Compound  Space group  Theory  avg. distance from Ga to its 4 NNs [Å]
In3Ga2Sb5  Cm  r2SCAN  2.680
Ga3InAs4  Cm, #8  HSE06  2.476